* gaseous Ti(OtBu)2, name: bis(tert-butoxo)titanium: ωB97M-V//ωB97X-D3(BJ) (remark: not checked against measurements) vertical ionization energy 6.32 eV, ionization energy (adiabatic) 6.08 eV, vertical electron affinity (VEA) 0.59 eV, adiabatic electron affinity (AEA) 0.69 eV, vertical detachment energy of the anion 0.69 eV
* a-SiO2 (4.1 OH/nm²), reaction O-H* + WCl5 → O-WCl4* + HCl at a full inhibitor layer of acetic acid (bound by AcOH + OH* → C2H3O2* + H2O; 3.4 per nm²), less one molecule per cell,, 10 Pa gas pressure, 1.45 nm² cell: transition-state theory on r²SCAN+rVV10 (remark: not checked against measurements; an unconfirmed saddle; one patch of a glass that a learned potential made; the slab has a lower form; with estimated vibrations) log10 of the net turnover frequency in s⁻¹ at 250 °C, neglecting competing reactions -1.6, log10 of the net turnover frequency in s⁻¹ at 400 °C, neglecting competing reactions -1.5, log10 of the net turnover frequency in s⁻¹ at 550 °C, neglecting competing reactions -1.3